First-principles data

At the rev-vdW-DF2 level, H2 dissociation (H2* → 2 H*) on Ir(211) with 1.8 preadsorbed CH2CHCH2 per nm² (slab area 1.09 × 10⁻¹⁴ cm² per cell) (remark: the saddle is mainly another motion than the bond's breaking) shows a H-H distance in the transition state (breaking bond) of 0.77 Å, a magnitude of the transition state's imaginary frequency (rigid slab) of 331 cm-1, a net Bader charge on the adsorbate in the transition state of 0.00 e and a zero-point correction to the forward barrier of 0.00 eV.